First-principles data

Calculations on the reaction Ga-O-H* + GaMe3 → Ga-O-GaMe2* + CH4 (next cycle's ligand exchange; following O-H* + GaMe3 → O-GaMe2* + CH4 and then O-GaMe2* + H2O → O-GaMe(OH)* + CH4 and then O-GaMe(OH)* + H2O → O-Ga(OH)2* + CH4; the grafted Ga is bonded to one O and one OH of the surface) on hydroxylated α-cristobalite SiO2(101) (single silanols, 4.9 OH/nm²) (1.63 nm² cell) with r2SCAN+rVV10 (remark: not checked against measurements; the starting surface has a lower form) yield an E(pre-reaction complex) − E(surface) − E(gas-phase reactant) of -0.99 eV, a reaction energy after byproduct desorption, relative to the separated reactants of -1.28 eV, a reaction energy from separated reactants to separated products at the most favorable site found of -1.43 eV, a reaction energy ΔEr before product desorption, referenced to the separated reactants of -1.44 eV and a gaseous product desorption energy of 0.16 eV.

Calculations on a near-interfacial silicon vacancy in a SiO2/Si0.75Ge0.25 heterostructure ((110) orientation, Si0.75Ge0.25 strained in plane to match silicon) (8.7 Å into the Si0.75Ge0.25 from interface 1, at a site bonded to 4 Si, Fermi level at the VBM of Si0.75Ge0.25, against Si) with DFT-r2SCAN (remark: one site in one model; the defect moves or rebonds away from this site; a nearby site is lower; its rebonding leaves an atom further out short of a bond; not converged with the cell's size; not checked against measurements) yield a formation energy (q = -3) of 5.74 eV.

With r2SCAN-D4/SMD//B3LYP-D4, we obtain for the aqueous cleavage of the Si-Si bond of SiH(OSiH3)(SiH3)-SiH3 (a cluster model of silicon's native oxide) by F⁻ with NH4⁺ (3 further explicit waters, etchant at 1 mol/L, its parts already together, associative path) (remark: this method missed its lab check) a ΔG of the reactant complex vs. separated reactants (25 °C) of 17.9 kJ/mol, a Gibbs free energy of the first intermediate (adduct) relative to the separated reactants at 25 °C of 32.1 kJ/mol, a ΔG of the second intermediate vs. separated reactants (bond broken, new group bound to the center, 25 °C) of 66.4 kJ/mol, a TS3 Gibbs energy vs. free reactants (2 H transfers, 25 °C) of 67.7 kJ/mol and a ΔG of the product complex vs. separated reactants (25 °C) of -63.0 kJ/mol.

With rev-vdW-DF2, we obtain for SiH2Cl adsorbed on Si-terminated tetragonal MoSi2(112) precovered with 5.6 I per nm² (1.24 nm² cell) (remark: the surface itself rearranges; the layer rearranges into a higher form than its reference, and a lower one may exist; an adsorbed state may be short-lived; the search may have missed a lower arrangement of the layer) a shortest bond between an Si atom of the adsorbate and an Si atom of the surface of 2.37 Å, a d(Si–H) in the adsorbate of 1.49 Å and a d(Si–Cl) in the adsorbate of 2.10 Å.

Calculations on an N atom (in C4H12NSi; bonded to 2 C and Si) of reacted SiMe3(NMe2) (split into C4H12NSi (on C) and CH3 (on C)) on clean diamond C(100)(2×1), symmetric-dimer reconstruction (coverage 0.99 per nm²) with r2SCAN ΔSCF on r2SCAN+rVV10 geometries (remark: its lab check passed, but had no case like this; other products may be lower) yield a binding energy Eb of the nitrogen 1s level with respect to the vacuum level of the surface without adsorbates (calibrated to one measured line) of 404.09 eV.

Calculations on Mg substituted for Si at the (211) twin boundary of C11b-type WSi2 (one solute atom per 0.85 nm²) with DFT-PBEsol (remark: not checked against measurements) yield a change in Griffith work of interfacial separation per solute atom (Rice-Wang, negative if embrittling), solute kept at the site where cleavage finds it of 0.62 eV.

Calculations on the reaction OH* → H* + O* on Ir(211) precovered with 9.1 O per nm² (1.09 nm² cell) with RPBE//rev-vdW-DF2 (remark: the layer has a lower arrangement that the search missed; the layer rearranges into a higher form than its reference, and a lower one may exist; the search may have missed a lower arrangement of the layer) yield an ETS(covered) − ETS(clean), both relative to the gas phase of 1.32 eV.

With DFT-HSE06, we obtain for interstitial O near the interface of Hf0.5Zr0.5O2/SiO2 on Si(001) (1.9 Å into the amorphous Hf0.5Zr0.5O2 from interface 3, the second interface of SiO2 with Hf0.5Zr0.5O2, bonded to 1 Hf + 1 O + 1 Zr at charge 0, bonded to 1 Hf + 1 Zr at charge -2, Fermi level at the VBM of Si, against O2 molecules) (remark: one site in one model; not converged with the cell's size; not checked against measurements) a formation energy (q = 0) of 0.76 eV.

With DD-PBE0 on HSE06 geometries, we obtain for the calcium-silicon pair (CaHf–SiHf) in monoclinic HfO2 (charge -1, spin 1/2, about C1 symmetry, nucleus: O with 1 O at 2.10 Å and 3 Hf at 2.10 to 2.15 Å, 2.1 Å from the atom with the most spin) (remark: this charge is never the stable one) a Fermi contact hyperfine coupling a_iso of ¹⁷O of -75.3 MHz, a uniaxial hyperfine constant b of the oxygen-17 nucleus (A∥ = a + 2b) of -77.6 MHz, a ¹⁷O nuclear quadrupole coupling e²Qq/h of -6.44 MHz and a site spin magnetisation (Voronoi-cell integration) of 0.470 electrons.

Calculations on a near-interface Ga dangling bond with three As back-bonds at Al2O3/In0.5Ga0.5As(110) (0.8 Å into the In0.5Ga0.5As from interface 2, the lower (110) face of In0.5Ga0.5As against Al2O3, total charge +1, reaction: Ga-H + H in a bond of the channel → bare Ga + H2) with r2SCAN + harmonic transition-state theory (remark: one path at one site in one model; the bonds that change differ from those named; only H's modes are counted; no tunnelling; not checked against measurements) yield a H/D KIE for the forward step at 125 °C of 2.9, a H/D KIE for the forward step at 400 °C of 2.0, a kr,H/kr,D at 125 °C of 4.0 and a kr,H/kr,D at 400 °C of 2.7.

Calculations on a Si atom (bonded to 3 O at 1.63 to 1.65 Å and 1 Si at 2.47 Å; 1.4 Å from the defect's centre; 5.9 Å into the amorphous SiO2 from the other interface) at an O vacancy (charge 0; 5.6 Å into the amorphous SiO2 from the interface) in a stack of SiO2 on Si0.5Ge0.5(001) strained to Si with PBEsol ΔSCF on HSE06 geometries (remark: atoms' shifts narrowly missed their lab check; one small model of the interface; the alloy is an ordered stand-in; a final state kept from drawing electrons into an empty level; the frozen core made Si's shifts 12% too large in test molecules) yield a Si 2p CLS vs. the same atom with the defect absent of -0.53 eV, a Si 2p chemical shift due to initial-state effects, relative to the same atom in the defect-free system of -0.04 eV and a final-state (screening) contribution to the Si 2p binding energy shift relative to the same atom in the defect-free structure of -0.49 eV.

With DFT-HSE06, we obtain for Mn on Si's site in zinc-blende SiGe [F-43m] (an ordered alloy, charge -1, spin 2, about Cs symmetry, nucleus: Si with 4 Ge at 2.37 to 2.41 Å, 3.95 Å from the atom with the most spin, mean of 2 alike) (remark: may be spin-contaminated) a site spin magnetisation (Voronoi-cell integration) of 0.011 electrons, an atomic s spin population ρs (PAW sphere) of 0.002 electrons, a p contribution to the site's PAW-sphere spin magnetisation of 0.002 electrons and a d contribution to the site's PAW-sphere spin magnetisation of 0.001 electrons.